Fm-3m Al(100) on Fm-3m BaS(100) / r2SCAN+rVV10 with HSE06 band edges (remark: this method failed a lab check: a barrier's change between two metals on one substrate) / φBn 0.483 eV / φBp 2.58 eV
film of face-centered cubic Pt (111) on triclinic Mg₂V₂O₇ (001) / r2SCAN+rVV10 with HSE06 band edges (remark: this method failed a lab check: a barrier's change between two metals on one substrate) / φBn 0.733 eV / φBp 3.49 eV
W on InAs (110) / r2SCAN with HSE06 band edges (remark: this method failed a lab check: a barrier's change between two contacts on one III–V crystal; this method failed a lab check: a barrier's change between two nitrides or other such compounds on Si or Ge) / φBn -0.304 eV / φBp 0.553 eV
film of hexagonal Dy (10-10) on CrVO4-type InVO₄ (011) / r2SCAN+rVV10 with HSE06 band edges (remark: this method failed a lab check: a barrier's change between two metals on one substrate; 4f levels left out) / φBn 0.391 eV / φBp 4.26 eV
film of face-centered cubic Au (100) on cubic antiperovskite Na₃OCl (100) / r2SCAN+rVV10 with HSE06 band edges (remark: this method failed a lab check: a barrier's change between two metals on one substrate) / φBn 1.31 eV / φBp 2.35 eV
film of delafossite PtCoO₂ (0001) on cubic ZnGa₂O₄ (111), coincidence cell 3 / r2SCAN+rVV10 with HSE06 band edges (remark: this method failed a lab check: a barrier's change between two metals on one substrate) / φBn 0.186 eV / φBp 4.23 eV
P213 CoSi(100) on I-42d AgGaSe2(101) / r2SCAN+rVV10 with HSE06 band edges (remark: this method failed a lab check: a barrier's change between two metals on one substrate) / φBn 0.427 eV / φBp 0.962 eV
film of delafossite PtCoO₂ (01-12) on wurtzite-stannite Cu₂HgSiSe₄ (010) / r2SCAN+rVV10 with HSE06 band edges (remark: this method failed a lab check: a barrier's change between two metals on one substrate) / φBn 0.118 eV / φBp 0.922 eV